AgAuInBSe4 (space group I-4) by LAK (remark: doubtful: it includes the strain energy of another functional's geometry) → energy of mixing from Ag2InBSe4 and Au2InBSe4 in the I-4 structure -2.156 meV/atom